Computed values

Q: What does ωB97X-D3(BJ) give for the transition state for the gas-phase abstraction reaction RhH(PF3)4 + Cl → Rh(PF3)4 + HCl (doublet reaction channel)?
A: The bond-breaking Rh···H distance is 1.64 Å, the MBO(Rh–H) for the breaking bond is 0.60, the bond-forming Cl···H distance is 1.79 Å and the Mayer bond order (MBO) of the Cl–H bond being formed is 0.27.